* α-quartz silicon dioxide in P3₂21, No. 154, S–vacancy complex (SO–VO), -1 charge state, S = 1/2, symmetry close to C1: DD-PBE0 on HSE06 geometries (remark: a lower, rearranged state exists) spin population summed over all O atoms 0.29 electrons, spin population summed over all S atoms 0.03 electrons, spin population summed over all Si atoms 0.68 electrons
* one Ru adatom on the clean monoclinic HfO₂(1̄11) surface: r2SCAN+rVV10 dTS(ad–O), shortest, lowest-barrier hop 1.91 Å, Δz from the clean surface's topmost atom, at the saddle point of the hop with the lowest activation energy 1.03 Å, Bader charge at the saddle point of the lowest-barrier hop 0.06 e, unsigned Hirshfeld spin moment of the adatom in the transition state for the easiest hop 1.90 μ_B
* arsenic vacancy with an added hydrogen atom near the interface of Al₂O₃ deposited on cation-terminated In₀.₅Ga₀.₅As(001), distance into In₀.₅Ga₀.₅As from interface 1: 4.9 Å (upper cation-terminated (001) face of In₀.₅Ga₀.₅As, Al₂O₃ overlayer): HSE06 hybrid DFT (remark: one site in one model; not checked against measurements) H binding energy at fixed charge state q = +2 (free-atom reference, positive = bound) 3.17 eV
* monoclinic ZrO2 in P21/c, Ge on Zr's site next to Si on Zr's site, charge -1, spin 1/2, about C1 symmetry, nucleus: Si with 4 O at 1.65 to 1.71 Å, part of the defect, 3.95 Å from the atom with the most spin: r2SCAN on HSE06 geometries (remark: this charge is never the stable one) spin-up minus spin-down electron count in the atom's Voronoi cell 0.002 electrons